Computed values

In the lab, BaO (Fm-3m) shows a smallest direct gap of 3.98 eV (NaCl type, single crystal, 2 K, direct gap at X point). At the evGW0 from r2SCAN level, rock-salt barium monoxide shows a least direct gap by evGW0 of 4.06 eV.